{"compound": "W(110)-(2×1) with 0.5 ML of O in threefold hollow sites", "system": "surface W atom (bonded to O and 10 W, and to In of the adsorbate; 1.2 Å below the adsorbate-free surface's top heavy atom; one of 2 alike) beside the adsorbed product of the step InMe3 → InMe2* + Me*, areal coverage of 0.88 per square nanometer", "method": "RPBE ΔSCF on r2SCAN+rVV10 geometries", "remark": "its lab check passed, but had no case like this; the product may have lower forms", "core-level W 4f7/2 binding energy (from the Fermi level, calibrated to one measured line) [eV]": 31.42, "core-level W 4f7/2 binding-energy shift (relative to the substrate's own line) [eV]": 0.02}